DFT results

trigonal Ag2CoInPd [P3m1, no. 156] by GGA-PBEsol => formation energy from the elements 0.18 eV atom⁻¹
orthorhombic FSSb [Pnma, no. 62] by HSE06+D3(BJ) => atomic volume 18.0 Å3/atom
monoclinic Ga3InP3Sb [Pm, no. 6] by r²SCAN (remark: without LO-TO splitting) => highest phonon wavenumber at q = 0 (without LO–TO splitting) 347 1/cm
tetragonal Ag2HgS4Sn [I-42m, no. 121] by optB88-vdW => formation energy from the elements -0.33 eV atom⁻¹
trigonal BrH2K3 [P-3m1, no. 164] by SevenNet-0 (machine-learned potential) => minimum optical phonon frequency ω_min at the Γ point (imaginary modes negative) 60.15 1/cm
MnCo2Ge [Fm-3m], -1.5% biaxial strain in the (001) plane by LDA => DOS within ~0.2 eV of EF 0.379 states/eV per atom, mean magnitude of the group velocity on the Fermi surface 4.397 10⁵ m/s, spin polarization near the Fermi level 66.93 %, largest local spin magnetic moment μ_spin 2.862 μ_B [expt.: unstrained MnCo2Ge (L21, Fm-3m): ordered moment = 3.6 μB (for Mn)]
D03 Mg3Y by vdW-DF-cx => calculated energy gap 0.00 eV
monoclinic S4SnThTl2 [P2/m, no. 10] by GGA-PBEsol => Debye temperature ΘD from the average sound velocity 201.5 K
Zr3N4 [R-3m], +0.8% biaxial strain in the (0001) plane by LDA => calculated energy gap 0.87 eV [expt.: unstrained Zr3N4 (phase not stated): band gap = 2.2 eV (approximate value)]
rhombohedral Cl6In2LaRb [R3, no. 146], (10-10) biaxial strain, ε = -0.8% by HSE => calculated min. direct gap 4.558 eV
rhombohedral F6TlV [R-3m, no. 166] by mBJ => calculated min. direct gap 2.714 eV
CsSnO6I [P312] by HSE => calculated density 4.740 g/cm3, mean nearest-neighbour (NN) spacing 2.039 Å, cell parameter a 5.305 Å, c-axis length 6.820 Å, avg. NN distance at the Sn site (6 neighbors) 2.071 Å
tetragonal RhTa5 [P4/mmm, no. 123], biaxially strained by +2% in the (001) plane, cell otherwise fixed by HSE12 => DOS within ~0.2 eV of EF 0.628 states/eV per atom, strain energy per atom 21.47 meV/atom, average in-plane stress (tensile positive) 9.509 GPa
tetragonal AgAlCd2Se4 [I-42m, no. 121] by HSE => formation energy from the elements -0.77 eV atom⁻¹
trigonal MgPb2S3 [P-3m1, no. 164] by LDA => formation energy from the elements -0.89 eV atom⁻¹
cubic GaIrLiTa [F-43m, no. 216] by r²SCAN => atomic volume 14.3 Å3/atom